BEEF-vdW gives S incorporated on the Te sublattice (S_Te) (site 1 of 2) in Sc8Bi3AsTe4 in R-3m, No. 166 (substituted fraction x = 1/8) (remark: doubtful: it includes the strain energy of another functional's geometry) an energy of substitution of -0.33 eV.

PBEsol predicts that Sb incorporated on the Te sublattice (Sb_Te) in Ag2Al2Se3Te in C2, No. 5 (substituted fraction x = 1/4) has a net μ_spin per cell of 0.999 μ_B and a largest local magnetic moment (spin contribution) of 0.202 μ_B.